Simulation summary

L12-ordered PtFe3
functional: r²SCAN
remark: doubtful: it includes the strain energy of another functional's geometry
formation energy from the elements: -0.13 eV/atom

monoclinic MoNb3Ti2N6 (space group Cm, monoclinic)
functional: GGA-PBEsol
remark: doubtful: it includes the strain energy of another functional's geometry
formation energy from the elements: -1.26 eV/atom

Mn3Ge (space group Pm-3m)
functional: LDA
remark: doubtful: it includes the strain energy of another functional's geometry
formation energy from the elements: 0.03 eV/atom

triclinic PbAgF6 (space group P-1, triclinic)
functional: PBE+D3(BJ)
remark: doubtful: it includes the strain energy of another functional's geometry
formation energy from the elements: -1.59 eV/atom

rhombohedral Pb2TlCsF6 (space group R3, rhombohedral)
functional: SevenNet-0 (machine-learned potential)
formation energy from the elements: -2.30 eV/atom

monoclinic Mo2TiWS8 (space group Pm, monoclinic)
functional: r2SCAN+rVV10
remark: doubtful: it includes the strain energy of another functional's geometry
formation energy from the elements: -0.98 eV/atom

rhombohedral GeScSbTe4 (space group R3m, rhombohedral)
functional: r²SCAN
remark: doubtful: it includes the strain energy of another functional's geometry
formation energy from the elements: -0.32 eV/atom

tetragonal Ta2NaCsO6 (space group P4/mmm, tetragonal)
functional: GGA-PBEsol
formation energy from the elements: -2.57 eV/atom